DFT results

When a ScCuBe4(201) slab (Cmmm, #65) is calculated with DFT-PBEsol, the surface energy is 2.3 J/m².
When ZnGa4Se5 (P-3m1, #164) is calculated with DFT-r2SCAN, the formation energy is -0.7 eV per atom.
We ran DFT-HSE06 on CsAgCuTaTe4 (Ama2, #40) and found that its calculated least direct gap is 1.93 eV and its calculated band gap with spin-orbit coupling is 1.83 eV.
When NaLu6Bi2MgTe6 (P3m1, #156) is calculated with DFT-r2SCAN, the net magnetic moment is 0.0 μB per atom.